Calculated properties

Within r²SCAN+rVV10, layered hexagonal (held flat) GaN with Zn on 8.33% of the cation sites and Sn on 8.33% of the cation sites (stress-free, one quasi-random Ga40Zn4Sn4N48 cell) is found to have an effective coordination number of Ga of 3.5, a mean bond length of Ga of 1.940 Å, an effective coordination number of Zn of 3.3, a mean bond length of Zn of 1.998 Å, an effective coordination number of Sn of 4.4 and a mean bond length of Sn of 2.072 Å. Within r²SCAN+rVV10, layered hexagonal (held flat) GaN with Zn on 8.33% of the cation sites and Hf on 8.33% of the cation sites (clamped to the wurtzite phase's (0001) plane at +2% biaxial strain, one quasi-random Ga40Zn4Hf4N48 cell) is found to have an effective coordination number of Ga of 3.3, a mean bond length of Ga of 1.902 Å, an effective coordination number of Zn of 3.1, a mean bond length of Zn of 1.959 Å, an effective coordination number of Hf of 4.2 and a mean bond length of Hf of 2.050 Å. Within r²SCAN+rVV10, layered hexagonal (held flat) GaN with Be on 25% of the cation sites and Ge on 25% of the cation sites (stress-free, one quasi-random Ga24Be12Ge12N48 cell) is found to have an effective coordination number of Ga of 3.4, a mean bond length of Ga of 1.907 Å, an effective coordination number of Be of 2.9, a mean bond length of Be of 1.713 Å, an effective coordination number of Ge of 3.6 and a mean bond length of Ge of 1.863 Å.